formula; space group; method; remark; result
boron monoarsenide (BAs); P63/mmc; rev-vdW-DF2; doubtful; lattice constant c 7.327 Å
Ir6AgNi; P-6m2; vdW-DF-C09; -; "density of states within about 0.2 eV of the Fermi level 1.915 states/eV per atom; spin polarisation near the Fermi level -4.08 %; largest spin moment on one atom 0.247 μB"